First-principles data

| formula | symmetry | system | method | remark | surface energy γ [J/m^2] |
|---|---|---|---|---|---|
| magnesium zinc oxide Mg$_{3}$Zn$_{2}$O$_{5}$ | C2/m, No. 12 | (100) slab, 17.3 Å film | MACE-MPA-0 (machine-learned potential) | - | 2.19 |
| BaMg2Pb2 | P4/nmm | (100) surface, 4.9 Å film | PBE | doubtful: it includes the strain energy of another functional's geometry | 0.51 |
| InBAs$_{2}$ | R3m, No. 160 | (11-20) slab, 5.7 Å film | PBEsol | - | 0.20 |
| tantalum tungsten molybdenum phosphide TaWMoP$_{3}$ | P3m1, No. 156 | (11-20) slab, 4.8 Å film | r2SCAN | doubtful: it includes the strain energy of another functional's geometry | 2.30 |